Calculated properties

Within HSE06-D3(BJ), the band of the O-H stretch of OH bonded to Si (4 modes per cell) on α-cristobalite SiO2(101) with 4.9 single silanols per nm² (1.6 nm² cell) (remark: such values missed their lab check in r2SCAN+rVV10) is found to have a harmonic wavenumber (intensity-weighted mean) of 3840 cm-1.